Crystal	Space group	Case	Functional	Occupied surface-state level above the bulk VBM [eV]	Direction-averaged surface stress (tensile positive) [N/m]
monoclinic Nb2TiO7	No. 8	(010) slab, outermost layer Nb2TiO7, subsurface Nb2TiO7	r2SCAN	1.41	2.4
rhombohedral MnCa4F10	No. 166	(10-11) slab, outermost layer F, subsurface F, Ca, F, Ca, F, F and Mn	r2SCAN+U	0.51	1.1
corundum-type Nb2Mg4O9	-	(10-11) slab, outermost layer O (out of 3 O), subsurface Mg (out of Mg2Nb), O (out of 3 O), 2 O (out of 3 O), MgNb (out of Mg2Nb), 2 O (out of 3 O) and Mg2Nb	r2SCAN	0.68	-0.4
monoclinic NaBr·2H2O	No. 14	(010) slab, outermost layer H (out of HO), subsurface O (out of HO) and H	r2SCAN+rVV10	0.17	0.2
monoclinic ZnBa2Si2O7	No. 15	(010) slab, outermost layer 2 Ba, subsurface 2 O	r2SCAN	0.16	0.1
CaInAlS4	Cmcm	(010) surface, ending in 2 S over InAl	r2SCAN	0.13	0.8
hexagonal NiCsI3	No. 194	(11-20) slab, outermost layer I, subsurface CsNiI	r2SCAN+U+rVV10	0.20	-0.1
monoclinic W2Sr3O9	No. 15	(110) slab, outermost layer half a plane of O, subsurface O, W, SrO, half a plane of O and SrO	r2SCAN	0.14	0.3